| formula | symmetry | system | functional | remark | result | observed |
|---|---|---|---|---|---|---|
| NbW | Pm-3m | - | LDA | - | N(E) within ~0.2 eV of EF 0.543 states/eV per atom; average vF 8.832 10⁵ m/s; unscreened plasma energy averaged over polarisation directions 8.585 eV; direction-averaged ρλ 6.460 10⁻¹⁶ Ω m² | - |
| Ta | Im-3m | - | r2SCAN | - | N(E) within ~0.2 eV of EF 1.252 states/eV per atom; average vF 6.193 10⁵ m/s; unscreened plasma energy averaged over polarisation directions 8.867 eV; direction-averaged ρλ 4.319 10⁻¹⁶ Ω m² | plasma energy = 6.2 eV |
| AlCu3 | P-6m2 | - | RPBE | - | N(E) within ~0.2 eV of EF 0.224 states/eV per atom; average vF 8.634 10⁵ m/s | - |
| δ-titanium hydride | - | (001) biaxial strain, ε = +2% | AM05 | - | N(E) within ~0.2 eV of EF 0.435 states/eV per atom; unscreened plasma energy averaged over polarisation directions 3.069 eV; intraband plasma energy for polarisation parallel to the basal plane 3.036 eV; Drude ħω_p (c-axis component) 3.134 eV; direction-averaged ρλ 14.65 10⁻¹⁶ Ω m²; in-plane ρ0 × λ (⊥ c) 14.92 10⁻¹⁶ Ω m² | - |
| nickel monoboride | Cmcm | (100) biaxial strain, ε = -2.4% | revPBE | - | N(E) within ~0.2 eV of EF 0.296 states/eV per atom; average vF 4.322 10⁵ m/s | - |
| cobalt aluminide | Pm-3m | in the IrAl lattice | optB86b-vdW | - | N(E) within ~0.2 eV of EF 0.607 states/eV per atom; average vF 2.667 10⁵ m/s; maximum local spin moment 0.071 μB; unscreened plasma energy averaged over polarisation directions 3.636 eV; direction-averaged ρλ 17.61 10⁻¹⁶ Ω m² | - |
| L12 MgAg3 | Pm-3m | -2.4% biaxial strain in the (001) plane | PBE | - | N(E) within ~0.2 eV of EF 0.282 states/eV per atom; average vF 11.97 10⁵ m/s; average in-plane normal stress (+ tensile, − compressive) -1.637 GPa | - |
| antifluorite magnesium stannide | - | at 1 gigapascals | LAK | - | N(E) within ~0.2 eV of EF 0.056 states/eV per atom | - |
| VTa2N3 | P-6m2 | - | AM05+SOC | doubtful | N(E) within ~0.2 eV of EF 0.073 states/eV per atom | - |
| MoZr | Pm-3m | - | optB88-vdW | - | N(E) within ~0.2 eV of EF 1.734 states/eV per atom; average vF 4.468 10⁵ m/s; unscreened plasma energy averaged over polarisation directions 8.383 eV; direction-averaged ρλ 4.010 10⁻¹⁶ Ω m² | - |
| Al2CuNi | P4/mmm | - | PBEsol | - | N(E) within ~0.2 eV of EF 0.226 states/eV per atom; average vF 8.752 10⁵ m/s; Hill-averaged shear modulus GH 70.06 GPa; modulus of elasticity (Hill average) 182.3 GPa; second-order elastic constant C11 200.2 GPa; second-order elastic constant C12 130.0 GPa | - |
| TaVW2 | P4/mmm | - | PBEsol | - | N(E) within ~0.2 eV of EF 0.748 states/eV per atom; average vF 5.932 10⁵ m/s; Hill-averaged shear modulus GH 83.08 GPa; modulus of elasticity (Hill average) 225.3 GPa; second-order elastic constant C11 365.9 GPa; second-order elastic constant C12 221.6 GPa | - |